At the DFT-HSE06 level, Ti incorporated on the Mg sublattice complexed with an O-site vacancy in B1 magnesium oxide (charge 0, spin 1, about C4v symmetry, nucleus: Ti with 5 O at 2.14 to 2.27 Å, part of the defect and with the most spin) (remark: transition-metal guests' couplings missed their lab check; much of the isotropic part may be the PAW potential's error; the orbital term is left out, and may be large) shows a ⁴⁷Ti isotropic hyperfine coupling constant of 24.2 MHz.

According to DFT-HSE06, Ti incorporated on the Al sublattice in wurtzite aluminum nitride (charge -1, spin 1, about C3v symmetry, nucleus: Ti with 4 N at 2.07 to 2.22 Å, part of the defect and with the most spin) (remark: transition-metal guests' couplings missed their lab check; much of the isotropic part may be the PAW potential's error; the orbital term is left out, and may be large) has a ⁴⁷Ti isotropic hyperfine coupling constant of 32.5 MHz.

At the r2SCAN on HSE06 geometries level, Os incorporated on the Ti sublattice in antiferrodistortive STO (charge -1, spin 1/2, about C4h symmetry, nucleus: Ti with 6 O at 1.90 to 1.99 Å, 3.89 Å from the atom with the most spin, mean of 4 alike) (remark: hardly checked against measurements for such a metal; some of the distortion may be the host's own; in a test radical the isotropic part was over 25% off the all-electron value) shows a ⁴⁷Ti isotropic hyperfine coupling constant of 0.90 MHz and a dipolar hyperfine constant T for ⁴⁷Ti (A∥ = a<sub>iso</sub> + 2T) of 0.45 MHz.

According to DFT-HSE06, F incorporated on the O sublattice complexed with F incorporated on the O sublattice in rutile titanium dioxide (charge 0, spin 1, about C2 symmetry, nucleus: Ti with 6 O at 1.87 to 2.03 Å, 2.87 Å from the atom with the most spin, mean of 2 alike) (remark: hardly checked against measurements for such a metal; much of the isotropic part may be the PAW potential's error; the orbital term is left out, and may be large) has a ⁴⁷Ti isotropic hyperfine coupling constant of 0.69 MHz.

According to r2SCAN on HSE06 geometries, Ti incorporated on the Si sublattice complexed with the O interstitial in 4H-silicon carbide (4H polytype, charge +1, spin 1/2, on the quasi-cubic site of Si, about Cs symmetry, nucleus: Ti with 1 O at 1.93 Å and 5 C at 1.97 to 2.83 Å, part of the defect, 2.35 Å from the atom with the most spin) (remark: transition-metal guests' couplings missed their lab check; much of the isotropic part may be the PAW potential's error; the orbital term is left out, and may be large; in a test radical the isotropic part was over 25% off the all-electron value) has a ⁴⁷Ti isotropic hyperfine coupling constant of 10.5 MHz.

According to r2SCAN on HSE06 geometries, S incorporated on the O sublattice complexed with Ti incorporated on the Hf sublattice in monoclinic hafnia [P2<sub>1</sub>/c, monoclinic] (charge -2, spin 1, on the O site with 3 Hf at a mean 2.08 Å, about C1 symmetry, nucleus: Ti with 6 O at 2.16 to 2.31 Å and 1 S at 2.33 Å, part of the defect and with the most spin) (remark: transition-metal guests' couplings missed their lab check; much of the isotropic part may be the PAW potential's error; the orbital term is left out, and may be large; in a test radical the isotropic part was over 25% off the all-electron value) has a ⁴⁷Ti isotropic hyperfine coupling constant of 16.9 MHz.

According to DD-PBE0 on HSE06 geometries, Hf incorporated on the Zr sublattice complexed with Ti incorporated on the Zr sublattice in baddeleyite (zirconium dioxide) (charge -1, spin 1/2, about C1 symmetry, nucleus: Ti with 7 O at 2.03 to 2.34 Å, part of the defect and with the most spin) (remark: transition-metal guests' couplings missed their lab check; much of the isotropic part may be the PAW potential's error; the orbital term is left out, and may be large) has a ⁴⁷Ti isotropic hyperfine coupling constant of 41.9 MHz.